Computed values

Task: estimate the DFT-r2SCAN result for SrWBS$_5$ (C2/m, monoclinic).
Answer: calculated bandgap energy 0.61 eV